First-principles data

* SrTiO3–BaZrO3 perovskite superlattice with (110) orientation, repeat unit of 2 then 2 cation layers, unstressed, symmetry P2, pseudocubic cell with b ≥ a: r²SCAN+rVV10 (remark: not checked against measurements; its symmetry isn't settled) lattice constant a 4.031 Å, lattice constant b 4.037 Å, lattice constant c 4.130 Å, volume per formula unit 67.20 Å³, mean bond angle at the anions that join octahedra 172.4 degrees
* gas-phase reaction Mo(OtBu)6 → Mo(OH)(OtBu)5 + Me2C=CH2: ωB97M(2)//PBE0-D3(BJ) (remark: not checked against measurements) reaction enthalpy at 298 K 59.9 kJ/mol
* a-In–Ga–Zn–O with cation ratio In:Ga:Zn = 1:3:6, O atom (neighbours Zn at 1.86 Å (which has 4 O), Zn at 1.90 Å (5 O), Zn at 1.92 Å (4 O)), melt-quench model no. 1, without defects, 1 eV smearing, energy calibration from the experimental ZnO peak position: r²SCAN with half a core hole (remark: such values missed their lab check; a learned potential made the glass) onset of the O K-edge absorption (where the cross-section reaches 0.25 Mb) 531.64 eV, centroid of the O K-edge absorption (over 528 to 548 eV) 538.83 eV, peak energy of the O K-edge absorption (1st of 3 peaks) 536.4 eV, peak energy of the O K-edge absorption (2nd of 3 peaks) 538.5 eV, peak energy of the O K-edge absorption (3rd of 3 peaks) 543.1 eV
* reaction CHC* → CH* + C* on Si-terminated TiSi(210) (axes b < c < a): harmonic transition-state theory on rev-vdW-DF2 (remark: this method missed its lab check on barriers; the surface itself rearranges) log10 of the forward rate constant in s⁻¹ (200 °C) 2.7, log10 of the forward rate constant in s⁻¹ (300 °C) 4.5, log10 of the forward rate constant in s⁻¹ (400 °C) 5.9, log10 of the backward rate constant in s⁻¹ (300 °C, per site at unit coverages) 8.8